First-principles data

LiTl$_{2}$AsF$_{6}$ [#225]; hybrid DFT (HSE06); calculated smallest direct band-gap energy E$_{g}$,dir 5.31 eV; calculated band gap with SOC 5.10 eV; calculated lowest direct bandgap including spin-orbit interaction 5.12 eV
YZr$_{4}$O$_{9}$ [#1]; DFT (r2SCAN); C45 -1.5 GPa; C46 9.3 GPa; C56 -8.5 GPa
Ba$_{3}$PdIn$_{3}$ [#12]; DFT (r2SCAN); barium 5p occupation number per atom 6.0; band center ε_5p − E$_{F}$ of occupied Ba states -14.12 eV; palladium 4d occupation number per atom 9.5; band center ε_4d − E$_{F}$ of occupied Pd states -2.86 eV; indium 5s occupation number per atom 1.5; band center ε_5s − E$_{F}$ of occupied In states -5.14 eV
CaMgAu [#129]; DFT (r2SCAN); reflectance at 450 nm 71 %; reflectance at 550 nm 69 %; reflectance at 633 nm 69 %; reflectance at 650 nm 68 %
Nb$_{2}$VIr [#131]; DFT (r2SCAN); niobium 4d occupation number per atom 4.3; band center ε_4d − E$_{F}$ of occupied Nb states -2.53 eV; vanadium 3d occupation number per atom 3.8; band center ε_3d − E$_{F}$ of occupied V states -1.60 eV; iridium 5d occupation number per atom 7.8; band center ε_5d − E$_{F}$ of occupied Ir states -3.61 eV
W$_{2}$MoSe$_{6}$ [#187]; hybrid DFT (HSE06); calculated E$_{gap}$ 1.53 eV
Ti$_{4}$CP$_{2}$N [#164]; DFT (r2SCAN); L* 76; redness (a*) 0.00; CIE b* -1; CIELAB chroma 1
Ba2PtSe [R-3m]; hybrid DFT (HSE06); calculated E$_{gap}$ 2.05 eV
Pb$_{8}$O$_{5}$(AsO$_{4}$)$_{2}$ [#12]; DFT (r2SCAN); Bader partial charge averaged over Pb sites 1.33 e; Bader partial charge averaged over As sites 2.78 e; Bader partial charge averaged over O sites -1.25 e
Pd8Al2B [C2/m]; DFT (r2SCAN); palladium 4d occupation number per atom 9.3; band center ε_4d − E$_{F}$ of occupied Pd states -2.99 eV; aluminum 3p occupation number per atom 2.0; band center ε_3p − E$_{F}$ of occupied Al states -3.82 eV; boron 2p occupation number per atom 2.3; band center ε_2p − E$_{F}$ of occupied B states -4.38 eV
MgV$_{4}$O$_{10}$ [#2]; r2SCAN+U; ratio of bulk modulus to shear modulus 2.07; longitudinal sound velocity v$_{L}$ 5.27 km/s; transverse elastic wave velocity v$_{t}$ 2.86 km/s; average elastic wave velocity v$_{m}$ 3.19 km/s; Θ$_{D}$ 395 K; κ$_{ph}$,min 1.1 W/(m·K)
ZnIn$_{2}$SeS$_{3}$ [#10]; r2SCAN+rVV10; electron band mass 0.19 mₑ
RbBiCr2O8 [Pnna]; DFT (r2SCAN); calculated lowest direct bandgap including spin-orbit interaction 2.36 eV
Na2TlInSe4 [I-4]; r2SCAN+rVV10; distance between the nearest indium and selenium atoms 2.58 Å; distance between the nearest thallium and selenium atoms 2.66 Å; distance between the nearest sodium and selenium atoms 2.87 Å
C$_{17}$H$_{11}$IN$_{6}$ [#9]; r2SCAN+rVV10; m*$_{h}$ (∥ [101]) 2.0 mₑ
Ca$_{8}$PtAg$_{2}$ [#8]; DFT (r2SCAN); Fermi-level density of states 0.69 per eV per atom
RaPuCl$_{6}$ [#148]; r2SCAN+U; μ_Pu 3.87 μB
InBr$_{2}$F [#71]; r2SCAN+rVV10; CB effective mass m$_{n}$* within the layers 0.32 mₑ; electron density-of-states effective mass 0.34 mₑ; N$_{c}$ at room temperature 5e+18 cm^-3; energy of the next conduction band above the lowest one 3.83 eV; m$_{h}$* 2.8 mₑ; in-plane effective mass of holes 2.7 mₑ
MgFe2Pt9 [P4/mmm]; DFT (r2SCAN); product of resistivity and electron mean free path along the least favourable axis 29.5 ×10⁻¹⁶ Ω m²
C$_{12}$H$_{10}$N$_{4}$O$_{2}$ [#14]; r2SCAN+rVV10; energy above the ground-state hull 209 meV atom⁻¹; cohesive energy per atom 5.18 eV atom⁻¹; calculated density 1.62 g/cm^3
Ba2AgF8 [Immm]; DFT (r2SCAN); hole mass along the a-axis 11 mₑ; b-axis hole mass m$_{h}$,b 11 mₑ; effective hole mass along the crystallographic c axis 14 mₑ
manganostibite (Mn$_{7}$SbO$_{8}$(AsO$_{4}$)); r2SCAN+U; bulk modulus K 135 GPa
W$_{4}$Cr$_{3}$ [#191]; DFT (r2SCAN); mean atomic volume 14.1 Å^3/atom
Ti$_{5}$GaSn$_{2}$ [#140], tin-119 Mössbauer spectra; DFT (r2SCAN); isomer shift (IS) at the Sn site relative to CaSnO$_{3}$ or SnO$_{2}$ 1.66 mm/s; quadrupole splitting (QS) at the Sn site -0.82 mm/s; V$_{zz}$ at the Sn nucleus 9.48 ×10²¹ V/m²; EFG asymmetry (Sn) 0.54